Computed values

CHGNet 0.3.0 (machine-learned potential) gives the (001) surface of tetragonal WSi2 (I4/mmm) (3.9 Å film) a surface energy σ of 0.83 J m⁻². PET-OMat-S (machine-learned potential) predicts that Li₃Sc (Pm3̄m) has a bulk modulus of 21 GPa. PBEsol predicts that the (100) surface plane of Ni₃Sn (Pmmn) (8.4 Å film) has an average nearest-neighbor distance ⟨d_NN⟩ of 2.519 Å, a distance between the top and bottom atomic planes of the slab of 6.631 Å and a minimum atomic pair distance r_min of 2.487 Å. In experiments on Ge (Fd-3m), the longitudinal speed of sound is 5.41 km/s, the transverse speed of sound is 3.18 km/s (298 K, quasi-isotropic) and the Debye temperature is 374 K. PBEsol predicts that germanium (remark: doubtful) has an aggregate compressional wave velocity V_P of 4.956 km/s, a transverse sound velocity v_t of the polycrystalline aggregate of 2.970 km/s and a θ_D^el of 344.9 K. r2SCAN+D3(BJ) predicts that neutral antisite titanium on the tin sublattice (next to 6 S) in TiSnS₃Se (P3m1) (36-atom cell) has an average nearest-neighbor outward relaxation at the defect site of -0.088 Å and a largest displacement magnitude among host-lattice atoms of 0.130 Å. PBE0 predicts that Bi₂Sb₆SeSTe₁₀ (Pm) has a computed E_g of 0.77 eV. LAK predicts that the (112̄0) surface plane of GaAl₃As₃Bi (R3m) (10.3 Å film) has an E_vac − E_VBM of 4.78 eV. PBE gives a neutral Zn-on-Te antisite (next to 6 Mn) in Mn2ZnTe3 (P-3m1) (24-atom cell) a density of electronic states g(E) within roughly 0.4 eV on either side of the Fermi level of 0.492 states/eV per atom, an electron spin polarization in an energy window around E_F of -5.51 %, a total magnetic moment per cell of 32.53 μB and a maximum local spin moment of 4.014 μB. MACE-MPA-0 (machine-learned potential) gives Li₂NbBiO₆ (R3̄) a minimum optical phonon frequency ω_min at the Γ point (imaginary modes negative) of 118.5 cm^-1. Experimentally, ZnSe (F-43m) has a surface energy of 0.6 J/m² ((110) face, fracture energy, fracture experiments). PBEsol predicts that the (112̄0) surface plane of wurtzite zinc selenide (8.1 Å film) (remark: doubtful: it includes the strain energy of another functional's geometry) has a surface energy σ of 0.42 J m⁻². SevenNet-l3i5 (machine-learned potential) gives Na3LiNb4O12 (R3) a Hill-averaged shear modulus G_H of 34.10 GPa, a Hill-averaged Young's modulus of 89.00 GPa, a highest Γ-point phonon frequency of the simulation cell of 761.9 cm^-1, an excess enthalpy over a mechanical mixture of R3̄ LiNbO₃ and R3̄ NaNbO₃ of 4.744 meV/atom, a ν (Hill average) of 0.305 and an aggregate compressional wave velocity V_P of 5.459 km/s. PBEsol gives a neutral nitrogen vacancy (next to 3 Ti and 3 Zr) in Zr₂Ti₂CN₃ (R3m) (32-atom cell, from the pure elements) a formation energy E_f of 3.03 eV.